Simulation summary

- a free-standing (101) film of 3 cation layers cut from tetragonal (P42/nmc) ZrO2, indexed on a 3.6 × 3.6 × 5.2 Å cell, in-plane lattice relaxed, with areas as cut, bare: one-shot HSE06 on r2SCAN+rVV10 orbitals and geometries (remark: not checked against measurements; the film left that phase as it relaxed, and what it became depends on the search; the k-mesh can miss a band edge) VBM depth below the mean vacuum level of the two faces 8.33 eV, E_ea averaged over the two sides 2.77 eV, calculated bandgap (counting any surface states) 5.6 eV